Compound  Symmetry  Case  Method  Result
VSnSe4  C2/m  -  PBE+D3(BJ)  average interlayer distance d 5.630 angstrom
SnBiSbTe4  R3m  sheet, 1 layer  DFT-LDA  ionization potential 5.24 eV